Simulation summary

Task: estimate the r²SCAN+rVV10 result for C12H28Cd3N30O2 [C2].
Answer: density of states effective mass for electrons 3.2 m_0, effective density of states in the conduction band at room temperature 1.4e+20 cm⁻³, energy difference between the first and second conduction bands 0.81 eV, hole effective mass 28 m_0, valence band DOS mass 16 m_0 and Nv at room temperature 1.6e+21 cm⁻³